Calculated properties

Calculations on tetragonal Ga<sub>2</sub>Te<sub>3</sub> (I4<sub>1</sub>md) with r²SCAN yield an electron effective mass m* of 0.38 m_e. Experimentally, Ga2Te3 (α, cubic, F-43m) has an electron mass of 0.39 m_e.
With GGA-PBEsol, we obtain for monoclinic La<sub>2</sub>AgAuO<sub>4</sub> (P2) (2/2 superlattice) an electron effective mass m* of 0.53 m_e.
With GGA-PBEsol, we obtain for cubic NaSrSb (F-43m) an electron effective mass m* of 0.18 m_e.
Calculations on monoclinic Rb<sub>2</sub>HfF<sub>4</sub>Br<sub>2</sub> (C2/m) with WC yield an electron effective mass m* of 3.38 m_e.
Calculations on tetragonal BSi<sub>2</sub>As (I-42d) with r²SCAN (remark: doubtful: the gap is so narrow that the bands may be inverted) yield an electron effective mass m* of 0.29 m_e.
With GLLB-SC, we obtain for CdZn5Se3S3 (R3) (2 + 2 superlattice) an electron effective mass m* of 0.15 m_e.
With LAK, we obtain for monoclinic ordered Ag<sub>2</sub>SiTe<sub>0.5</sub>S<sub>0.5</sub>Se<sub>2</sub> (Cm) (1/1 superlattice) an electron effective mass m* of 0.20 m_e.
With r²SCAN, we obtain for RbZnAs (P63/mmc) an electron effective mass m* of 0.08 m_e.
Calculations on SiGeS2Se2 (C2/m) (1 + 1 superlattice) with rev-vdW-DF2 yield an electron effective mass m* of 0.73 m_e.
With GLLB-SC, we obtain for rhombohedral Ti<sub>2</sub>Ru<sub>3</sub>BiSb (R3m) (1/1 superlattice) (remark: doubtful) an electron effective mass m* of 0.84 m_e.
Calculations on Al2Si2SbP (Pm) (1 + 1 superlattice) with HSE yield an electron effective mass m* of 0.28 m_e.
Calculations on orthorhombic Cd<sub>4</sub>MgHgSe<sub>4</sub>Te<sub>2</sub> (Pmn2<sub>1</sub>) (2/2 superlattice) with r²SCAN yield an electron effective mass m* of 0.09 m_e.
Calculations on delafossite AgScO2 (R-3m) with r²SCAN yield an electron effective mass m* of 0.60 m_e.
Calculations on CuAgP2N4 (I-4) (1 + 1 superlattice) with HSE yield an electron effective mass m* of 0.47 m_e.
Calculations on delafossite AgInO2 (R-3m) with r²SCAN yield an electron effective mass m* of 0.31 m_e.
Calculations on triclinic InHSe (P-1) with r2SCAN+D3(BJ) yield an electron effective mass m* of 0.26 m_e.